| compound | space group | experimental value | method | result |
|---|---|---|---|---|
| BaTa2O6 | Pbam | - | r²SCAN | electronic dielectric constant 4.51; lowest optical phonon frequency ω_opt(Γ) 51 cm^-1; highest zone-centre vibrational frequency including the LO shift 851 cm^-1 |
| SrIr2O6 | P-31m, #162 | - | HSE06, on the structure from r2SCAN | electronic dielectric constant 9.17 |
| Ca3MoO6 | R3, #146 | - | r²SCAN | electronic dielectric constant 4.17; lowest optical phonon frequency ω_opt(Γ) 164 cm^-1; highest zone-centre vibrational frequency including the LO shift 779 cm^-1 |
| LaSc(BO3)2 | P21 | - | r²SCAN | electronic dielectric constant 3.70; lowest optical phonon frequency ω_opt(Γ) 64 cm^-1; highest zone-centre vibrational frequency including the LO shift 1449 cm^-1 |
| Gd2O2(SO4) | C2/c | - | HSE06, on the structure from r2SCAN | electronic dielectric constant 3.46 |
| spinel Zr3N4 | - | - | r²SCAN | electronic dielectric constant 8.93; lowest optical phonon frequency ω_opt(Γ) 78 cm^-1; highest zone-centre vibrational frequency including the LO shift 784 cm^-1 |
| Sc2GaAlO6 | P21/c, #14 | - | r²SCAN | electronic dielectric constant 4.29; lowest optical phonon frequency ω_opt(Γ) 123 cm^-1; highest zone-centre vibrational frequency including the LO shift 781 cm^-1 |
| pyrite-type SiO2 | Pa-3, #205 | SiO2 (amorphous): electronic permittivity 2.25 | PBE0 | electronic dielectric constant 3.66; lowest optical phonon frequency ω_opt(Γ) 345 cm^-1; highest zone-centre vibrational frequency including the LO shift 998 cm^-1 |
| CaNdNiTaO6 | P-1, #2 | - | HSE06, on the structure from r2SCAN+U | electronic dielectric constant 4.28 |
| pseudobrookite Sc2TiO5 | - | - | r²SCAN | electronic dielectric constant 4.44; lowest optical phonon frequency ω_opt(Γ) 103 cm^-1; highest zone-centre vibrational frequency including the LO shift 862 cm^-1 |
| Ba5Sr2O5(O2)2 | P-1 | - | r²SCAN | electronic dielectric constant 3.71; lowest optical phonon frequency ω_opt(Γ) 41 cm^-1; highest zone-centre vibrational frequency including the LO shift 946 cm^-1 |
| Ba2BeO3 | C2/m, #12 | - | r²SCAN | electronic dielectric constant 3.63; lowest optical phonon frequency ω_opt(Γ) -100 cm^-1; highest zone-centre vibrational frequency including the LO shift 1022 cm^-1 |
| Hf3SnO8 | P2, #3 | - | r²SCAN | electronic dielectric constant 4.32; lowest optical phonon frequency ω_opt(Γ) 109 cm^-1; highest zone-centre vibrational frequency including the LO shift 775 cm^-1 |
| LuScAl2O6 | Pmn21, #31 | - | HSE06 | electronic dielectric constant 3.79; lowest optical phonon frequency ω_opt(Γ) 110 cm^-1; highest zone-centre vibrational frequency including the LO shift 792 cm^-1 |
| ZnTa2O6 | Pbcn, #60 | - | HSE06 | electronic dielectric constant 4.63; lowest optical phonon frequency ω_opt(Γ) 34 cm^-1; highest zone-centre vibrational frequency including the LO shift 907 cm^-1 |
| CeTh6HfO16 | F-43m, #216 | - | r²SCAN | electronic dielectric constant 4.80; lowest optical phonon frequency ω_opt(Γ) 81 cm^-1; highest zone-centre vibrational frequency including the LO shift 610 cm^-1 |
| ordered Hf0.75Zr0.25O2 | P-1, #2 | - | r²SCAN | electronic dielectric constant 4.62; lowest optical phonon frequency ω_opt(Γ) 88 cm^-1; highest zone-centre vibrational frequency including the LO shift 806 cm^-1 |
| two-layer pseudowollastonite (CaSiO3) | - | - | r²SCAN | electronic dielectric constant 2.72; lowest optical phonon frequency ω_opt(Γ) 77 cm^-1; highest zone-centre vibrational frequency including the LO shift 1171 cm^-1 |
| Cd14GeTe16 | Pmm2 | - | r²SCAN | electronic dielectric constant 8.14 |
| Gd2ZrO5 | Cmcm, #63 | - | HSE06, on the structure from r2SCAN | electronic dielectric constant 3.54 |
| delta-Gd2Si2O7 | Pnma, #62 | - | HSE06, on the structure from r2SCAN | electronic dielectric constant 3.07 |
| GaTaO4 | C2/m, #12 | - | HSE06 | electronic dielectric constant 3.74; lowest optical phonon frequency ω_opt(Γ) 88 cm^-1; highest zone-centre vibrational frequency including the LO shift 1045 cm^-1 |
| V3(PO4)2 | P21/c, #14 | - | HSE06 | electronic dielectric constant 3.10; lowest optical phonon frequency ω_opt(Γ) 112 cm^-1; highest zone-centre vibrational frequency including the LO shift 1175 cm^-1 |
| Y3Ta7O22 | P321, #150 | - | HSE06 | electronic dielectric constant 4.20; lowest optical phonon frequency ω_opt(Γ) 40 cm^-1; highest zone-centre vibrational frequency including the LO shift 926 cm^-1 |
| Y2ZrO5 | Cmcm, #63 | - | r²SCAN | electronic dielectric constant 3.64; lowest optical phonon frequency ω_opt(Γ) 94 cm^-1; highest zone-centre vibrational frequency including the LO shift 770 cm^-1 |
| Sr2CaWO6 | P21/c | - | HSE06 | electronic dielectric constant 3.77; lowest optical phonon frequency ω_opt(Γ) 79 cm^-1; highest zone-centre vibrational frequency including the LO shift 832 cm^-1 |
| ZnSc3InGa4TiO15 | C2 | - | r²SCAN | electronic dielectric constant 4.02; lowest optical phonon frequency ω_opt(Γ) 32 cm^-1 |
| Sc2Ti5O13 | Cmcm, #63 | - | r²SCAN | electronic dielectric constant 5.25; lowest optical phonon frequency ω_opt(Γ) 52 cm^-1; highest zone-centre vibrational frequency including the LO shift 848 cm^-1 |
| ScAlO3 perovskite | Pnma | - | r2SCAN0 | electronic dielectric constant 3.70; lowest optical phonon frequency ω_opt(Γ) 154 cm^-1; highest zone-centre vibrational frequency including the LO shift 846 cm^-1 |
| LaAsO4 | I41/a, #88 | - | r²SCAN | electronic dielectric constant 3.73; lowest optical phonon frequency ω_opt(Γ) 112 cm^-1; highest zone-centre vibrational frequency including the LO shift 883 cm^-1 |
| BeAl2O4 | Pnma | - | r²SCAN | electronic dielectric constant 2.99; lowest optical phonon frequency ω_opt(Γ) 161 cm^-1; highest zone-centre vibrational frequency including the LO shift 1099 cm^-1 |
| Sr2HfGeO6 | I4/m | - | r²SCAN | electronic dielectric constant 4.01; lowest optical phonon frequency ω_opt(Γ) 5 cm^-1; highest zone-centre vibrational frequency including the LO shift 838 cm^-1 |